a 3 × 10¹⁶ cm⁻³ doped, 1.4 µm thick AlInAs<sub>2</sub> layer was studied in VASP (mBJ), where its reverse bias at breakdown equals 44.3 V, its log10 of the tunneling current at the breakdown voltage equals -12.8 A/cm², its threshold for impact ionisation by electrons equals 3.06 eV and its electron drift velocity at breakdown equals 0.478 10⁷ cm/s.
A neutral Ag vacancy defect in tetragonal AgKO in I4/mmm, #139 (Ag-rich conditions) was studied in r²SCAN, where its formation enthalpy equals 1.6 eV.
triclinic copper(II) metavanadate in P-1, #2 was studied in r2SCAN+U, where its mean atomic volume equals 12 Å³/atom.
Within r²SCAN, rhombohedral zinc hexafluorostannate in R-3, #148 is found to have a volumetric mass density of 4.66 g/cm³, a decomposition energy ΔE<sub>d</sub> (compound minus competing phases) of -78 meV/atom and a cohesive energy E<sub>c</sub> of 3.94 eV per atom.
FeBe3 in Pm-3m was studied in GGA-PBE, where its formation energy equals -0.2 eV per atom.
Within r2SCAN+D4, trigonal TaSeS in P3m1, #156 is found to have a volumetric mass density of 7.58 g/cm³ and an electronic density of states at the Fermi level N(E<sub>F</sub>) of 0.51 per eV per atom.
orthorhombic Re<sub>2</sub>YBC in Cmcm, #63 was studied in r²SCAN, where its mean atomic volume equals 14 Å³/atom.
rhombohedral Ce<sub>4</sub>Li<sub>2</sub>N<sub>4</sub>Se<sub>3</sub> in R3m, #160 was studied in HSE, where its calculated band gap equals 2.0 eV.
Within r²SCAN, a (001) slab of orthorhombic NiSrSi in Pnma, #62 (spin-paired calculation) is found to have a surface energy of 0.7 J m⁻².
Within GGA-PBE, tetragonal ZrLuSb in P4/nmm, #129 is found to have a mean atomic volume of 25 Å³/atom.
Within GGA-PBEsol, a slab of Si(111) (surface site fractions ⅔ H and ⅓ F, lattice strain −2.5%) is found to have a grafting energy E<sub>graft</sub> of -0.276 eV per site.
Within r²SCAN, trigonal PdLi<sub>6</sub>Rb<sub>2</sub> in P-3m1, #164 is found to have a formation energy of -0.1 eV per atom.
orthorhombic beryllium aluminium oxide in Pnma, #62 was studied in r²SCAN, where its volumetric mass density equals 3.71 g/cm³, its decomposition energy ΔE<sub>d</sub> (compound minus competing phases) equals -16 meV/atom and its cohesive energy E<sub>c</sub> equals 6.42 eV per atom. Experimentally, BeAl2O4 (Pnma) has a density of 3.65 g/cm³ (chrysoberyl).
Within the study of doping limits (r2SCAN+rVV10, against HSE06's band edges), monoclinic HgKSbS<sub>3</sub> in P2<sub>1</sub>/c, #14 is found to have a p-type doping limit relative to the valence band maximum of 0.43 eV.
TlCdCl3 in Pnma was studied in r2SCAN+rVV10, where its calculated band gap equals 3.5 eV.
Ba3Ir4Sn4 in I-43m was studied in r2SCAN+rVV10, where its formation energy equals -0.6 eV per atom.